DFT results

tetragonal Al2BaTe4(100) surface in I422, 8.5 Å thick film | PBE+D4 | calculated smallest direct gap: 2.070 eV